DFT results

When an Ag dopant on a Sn site in SnSb2Te4 in R-3m (1 out of 4) is calculated with rVV10, the substitution energy E_sub is 0.70 eV.
When Pb substituting for In (site 2 of 6) in In6Al2P7Sb in R3m (1 in 18) is calculated with LDA (remark: doubtful: it includes the strain energy of another functional's geometry), the substitution energy E_sub is 1.60 eV.
When a Ge dopant on a P site in ordered In0.25Ga0.75P0.5As0.5 in P-4m2 (1 out of 8) is calculated with PBEsol, the substitution energy E_sub is 1.25 eV.
We ran PET-OMat-S (machine-learned potential) on a Ru dopant on an Ir site in TiFeIrGa in F-43m (1 out of 8) and found that its substitution energy E_sub is 0.51 eV.
We ran PBEsol on a Zr dopant on a Ca site in ordered CaPd2Ge1.5Si0.5 in C222 (1 out of 6) (remark: doubtful) and found that its substitution energy E_sub is 0.69 eV.
When a Mg dopant on a Ti site (site 2 of 4) in Ti7CuAl6 in P2/m (1 out of 14) is calculated with r2SCAN, the substitution energy E_sub is 0.94 eV.
We ran r2SCAN-L on an In dopant on an Y site in strontium yttrium oxide (SrY2O4) in Fd-3m (1 out of 8) (remark: doubtful: it includes the strain energy of another functional's geometry) and found that its substitution energy E_sub is 5.12 eV.
When a Cd dopant on an Al site (site 1 of 3) in AgAl5 in P4/mmm (1 out of 20) is calculated with AM05 (remark: doubtful: it includes the strain energy of another functional's geometry), the substitution energy E_sub is 0.62 eV.
When an Au dopant on a Zn site in Zr3RuZn2 in P-3m1 (1 out of 12) is calculated with r2SCAN, the substitution energy E_sub is -0.30 eV.
We ran r2SCAN on a S dopant on a N site (next to 3 Ta and 3 Ti) in Ti2TaW2N5 in P3m1 (1 out of 20) and found that its substitution energy E_sub is 2.30 eV.
When a P dopant on a Te site in Nb3Te2 in I4/mmm (1 out of 10) is calculated with BEEF-vdW, the substitution energy E_sub is -0.37 eV.
We ran PBEsol on a Tl dopant on a Hg site in AgHg2BS4 in Pmn21 (1 out of 8) and found that its substitution energy E_sub is 0.55 eV.